Calculated properties

Compound  Space group  Theory  Remark  Energy of mixing from NaBiO2 and NaSbO2 in the C2/c structure [meV/atom]
Na2BiSbO4  C2  DFT (r2SCAN)  doubtful: it includes the strain energy of another functional's geometry  -2.349